Computed values

antiparallel CdBr₂ bilayer undergoing an interlayer translation from the AbC AcB to the AbC BaC registry, stacking notation starts at the bottom, capitals mark anions by r2SCAN+rVV10 (remark: this method missed its lab check) -> width of a shear domain wall (Frenkel-Kontorova model) 2.95 nm